DFT results

| Crystal | Space group | System | Functional | Remark | Result | expt. |
|---|---|---|---|---|---|---|
| MgTiRhIn | F-43m | - | DFT (LDA) | - | wavenumber of the lowest-lying optical phonon at the Brillouin zone centre (negative if imaginary) 162.5 cm^-1; birefringence (n$_{e}$ − n$_{o}$) 0.000 | - |
| r-boron nitride | - | - | rev-vdW-DF2 | - | wavenumber of the lowest-lying optical phonon at the Brillouin zone centre (negative if imaginary) 740.0 cm^-1; direction-averaged lattice contribution to the thermal conductivity at 300 K 242.0 W/(m K); κ$_{L}$ (⊥ c, 300 K) 359.3 W/(m K); direction-averaged lattice contribution to the thermal conductivity at 300 K with every element isotopically pure 291.1 W/(m K) | BN (cubic, F-43m): thermal conductivity 6 W/(cm K) (polycrystal); BN (hexagonal, P63/mmc): thermal conductivity 390 W/(m K) (in the basal plane, 298 K, bulk) |
| TaNb$_{2}$AsP$_{2}$ | Imm2 | - | DFT (r2SCAN) | - | wavenumber of the lowest-lying optical phonon at the Brillouin zone centre (negative if imaginary) 57.42 cm^-1 | - |
| TlBiS2 | R3m | on the lattice of TlBiSe2 | DFT (r2SCAN) | - | wavenumber of the lowest-lying optical phonon at the Brillouin zone centre (negative if imaginary) 27.83 cm^-1 | - |
| InGa$_{4}$PAs$_{4}$ | R3m | under biaxial strain of +1.5% in the (0001) plane | DFT (r2SCAN) | - | wavenumber of the lowest-lying optical phonon at the Brillouin zone centre (negative if imaginary) 40.30 cm^-1 | - |
| berndtite (tin disulfide) | P-3m1 | under +2.25% shear between [0001] and [11-20] | rev-vdW-DF2 | - | wavenumber of the lowest-lying optical phonon at the Brillouin zone centre (negative if imaginary) 192.0 cm^-1 | - |
| MgHg$_{2}$Se$_{2}$Te | Imm2 | - | DFT (r2SCAN) | - | wavenumber of the lowest-lying optical phonon at the Brillouin zone centre (negative if imaginary) 20.64 cm^-1 | - |
| VCr$_{3}$B$_{2}$ | Fmm2 | - | PET-OMat-S (machine-learned potential) | - | wavenumber of the lowest-lying optical phonon at the Brillouin zone centre (negative if imaginary) -181.9 cm^-1 | - |
| Zr2TiAu | P4/mmm | - | hybrid DFT (HSE06) | - | wavenumber of the lowest-lying optical phonon at the Brillouin zone centre (negative if imaginary) 90.89 cm^-1 | - |
| Zr4PdHg | P4/mmm | - | DFT (LDA) | - | wavenumber of the lowest-lying optical phonon at the Brillouin zone centre (negative if imaginary) 77.07 cm^-1 | - |
| ordered Cd$_{0.25}$Mg$_{0.75}$Se | Pmm2 | - | SG4 | - | wavenumber of the lowest-lying optical phonon at the Brillouin zone centre (negative if imaginary) 43.49 cm^-1; one-third of the trace of the high-frequency dielectric tensor 5.329; zero-frequency electronic refractive index (directional average) 2.308 | - |
| Cs$_{3}$Ag$_{3}$Sb$_{2}$ | R-3m | - | PET-OMAD-S (machine-learned potential) | - | wavenumber of the lowest-lying optical phonon at the Brillouin zone centre (negative if imaginary) 19.37 cm^-1 | - |
| HfZr$_{3}$N | Pm-3m | - | DFT (LDA) | - | wavenumber of the lowest-lying optical phonon at the Brillouin zone centre (negative if imaginary) 144.1 cm^-1 | - |
| ZrAuAg2 | Pmm2 | - | PET-MAD-S 1.6 (machine-learned potential) | doubtful: it relaxed to a cell whose proportions differ from the given one's by over 8% | wavenumber of the lowest-lying optical phonon at the Brillouin zone centre (negative if imaginary) 74.25 cm^-1 | - |
| NaLaSnO4 | P4/nmm | - | DFT (PBEsol) | - | wavenumber of the lowest-lying optical phonon at the Brillouin zone centre (negative if imaginary) -39.83 cm^-1; one-third of the trace of the high-frequency dielectric tensor 4.168; zero-frequency electronic refractive index (directional average) 2.042; birefringence (n$_{e}$ − n$_{o}$) -0.030 | - |
| Pb3GeS3Se | Pmmm | on the lattice of SnPb3S3Se | DFT (PBEsol) | - | wavenumber of the lowest-lying optical phonon at the Brillouin zone centre (negative if imaginary) -141.2 cm^-1 | - |
| CsRbHCl | R3m | - | DFT (PBEsol) | - | wavenumber of the lowest-lying optical phonon at the Brillouin zone centre (negative if imaginary) 50.26 cm^-1; one-third of the trace of the high-frequency dielectric tensor 2.705; zero-frequency electronic refractive index (directional average) 1.645; birefringence (n$_{e}$ − n$_{o}$) 0.004 | - |
| VRuCoSi3 | R3m | +2% biaxial strain in the (0001) plane, other dimensions held | DFT (PBEsol) | - | wavenumber of the lowest-lying optical phonon at the Brillouin zone centre (negative if imaginary) 138.8 cm^-1 | - |
| Ti$_{2}$N (dititanium nitride) | R-3m | - | DFT (PBEsol) | - | wavenumber of the lowest-lying optical phonon at the Brillouin zone centre (negative if imaginary) 234.5 cm^-1 | - |
| InCrO$_{2}$ | R-3m | under biaxial strain of +1% in the (11-20) plane | hybrid DFT (HSE06) | - | wavenumber of the lowest-lying optical phonon at the Brillouin zone centre (negative if imaginary) 70.70 cm^-1 | - |
| NbS$_{2}$ (niobium disulfide) | R-3m | under biaxial strain of -1.5% in the (0001) plane | rVV10 | - | wavenumber of the lowest-lying optical phonon at the Brillouin zone centre (negative if imaginary) 209.2 cm^-1 | - |
| CuAgZnSiSTe$_{3}$ | P1 | under biaxial strain of +1.6% in the (001) plane | MACE-MPA-0 (machine-learned potential) | - | wavenumber of the lowest-lying optical phonon at the Brillouin zone centre (negative if imaginary) 43.83 cm^-1 | - |
| Pd2AgZn6 | P-62m | - | MACE-MPA-0 (machine-learned potential) | - | wavenumber of the lowest-lying optical phonon at the Brillouin zone centre (negative if imaginary) 19.65 cm^-1 | - |
| LaPtGe$_{3}$ | I4mm | [001] axis strained uniaxially by +3% | DFT (r2SCAN) | - | wavenumber of the lowest-lying optical phonon at the Brillouin zone centre (negative if imaginary) 75.51 cm^-1 | - |